Computed values

compound & symmetry & system & method & result \\
\hline
alpha-TiNI & Pmmn & - & r2SCAN+rVV10 & V_zz at the Ti nucleus 7.48 ×10²¹ V/m²; EFG asymmetry (Ti) 0.56; Ti NQCC (absolute value) 44.7 MHz; highest nuclear quadrupole resonance frequency of titanium 9.25 MHz; V_zz at the N nucleus -0.73 ×10²¹ V/m²; EFG asymmetry (N) 0.63 \\
C11H14BrNO3 & P21 & - & r2SCAN+rVV10 shifted to the HSE06 gap & E_onset (direct absorption, α = 1/μm) 5.76 eV; computed optical absorption onset relative to E_g 0.03 eV; E_onset (direct absorption, α = 10/μm) 5.76 eV; α at 589 nm (direct transitions only) 0.00 per μm; limiting efficiency of a 0.5-micrometre-thick solar cell based on the direct absorption spectrum 0.0 % \\
CoPd3Cu2 & P4/mmm & - & DFT (r2SCAN) & average Bader volume per Co atom 10.8 Å3; average Bader volume per Pd atom 15.5 Å3; average Bader volume per Cu atom 11.1 Å3 \\
La6P2Te3S & C2/m & - & r2SCAN+rVV10 & reflectance trough wavelength 680 nm; reflectivity at the dip 11 % \\
La4Pt3Au5 & Pm & - & DFT (r2SCAN) & number of 5d electrons per lanthanum atom in filled states 2.1; band center ε_5d − E_F of occupied La states -3.02 eV; number of 4f electrons per lanthanum atom in filled states 0.2; band center ε_4f − E_F of occupied La states -2.58 eV; number of 5d electrons per platinum atom in filled states 9.0; band center ε_5d − E_F of occupied Pt states -3.14 eV \\
Sc2Cr3Ge4 & P2_1/c & - & DFT (r2SCAN) & V_zz at the Sc nucleus -0.91 ×10²¹ V/m²; EFG asymmetry (Sc) 0.88; Sc NQCC (absolute value) 4.81 MHz; highest nuclear quadrupole resonance frequency of scandium 0.946 MHz \\
KNi(N2HS2)(CN)2 & P2_1/c & - & r2SCAN+rVV10 & magnetic moment per atom 0.00 μ_B/atom \\
BaTiNiP2 & I-4m2 & - & DFT (r2SCAN) & V_zz at the Ba nucleus -8.75 ×10²¹ V/m²; EFG asymmetry (Ba) 0.00; Ba NQCC (absolute value) 49.9 MHz; highest nuclear quadrupole resonance frequency of barium 25.0 MHz; V_zz at the Ti nucleus 3.65 ×10²¹ V/m²; EFG asymmetry (Ti) 0.00 \\
GdClF2 & Cmcm & - & DFT (r2SCAN) & m*_DOS (electrons) 30 mₑ; N_C (300 K) 4.2e+21 per cm³; splitting between the lowest CB and the next like-spin CB 0.00 eV; absolute energy difference between the majority- and minority-spin conduction band edges 1.41 eV; m_h 2.4 mₑ; DOS effective mass m*_DOS (holes) 5.8 mₑ \\
La2NiZnC & P4/mmm & - & DFT (r2SCAN) & imaginary part of the dielectric constant due to interband transitions at 0.5 eV 56; imaginary part of the dielectric constant due to interband transitions at 0.75 eV 41; imaginary part of the dielectric constant due to interband transitions at 1 eV 31; imaginary part of the dielectric constant due to interband transitions at 1.25 eV 25; imaginary part of the dielectric constant due to interband transitions at 1.5 eV 20; imaginary part of the dielectric constant due to interband transitions at 2 eV 15 \\
La4NBrCl4 & C2/m & - & r2SCAN+rVV10 & imaginary part of the dielectric constant due to interband transitions at 0.5 eV 1.5; imaginary part of the dielectric constant due to interband transitions at 0.75 eV 2.2; imaginary part of the dielectric constant due to interband transitions at 1 eV 7.5; imaginary part of the dielectric constant due to interband transitions at 1.25 eV 12; imaginary part of the dielectric constant due to interband transitions at 1.5 eV 13; imaginary part of the dielectric constant due to interband transitions at 2 eV 4.7 \\
Au2Zn8Ga & C2/m & - & DFT (r2SCAN) & number of 4p electrons per gallium atom in filled states 3.3; band center ε_4p − E_F of occupied Ga states -3.82 eV \\
Y3Ir2Pd & P4/mmm & Mössbauer hyperfine parameters of 193Ir & DFT (r2SCAN) & Ir isomer shift δ (vs. Ir metal) 1.56 mm/s \\
Ra3CaPb2O6 & P-3m1 & - & DFT (r2SCAN) & average Bader charge of Ra 1.57 e; average Bader charge of Ca 1.57 e; average Bader charge of Pb 0.98 e; average Bader charge of O -1.37 e \\
Cs3YAc2S6 & C2/m & - & r2SCAN+rVV10 shifted to the HSE06 gap & long-wavelength limit of the optical refractive index n_∞ 2.10; high-frequency dielectric constant 4.40; real part of the complex refractive index at 589 nm 2.19; long-wavelength birefringence 0.059; Δn(589 nm) 0.073; Abbe number (ν_d) 17 \\
Hf2NiRh & P2_1/m & - & DFT (r2SCAN) & average Bader volume per Hf atom 14.0 Å3; average Bader volume per Ni atom 17.3 Å3; average Bader volume per Rh atom 22.2 Å3 \\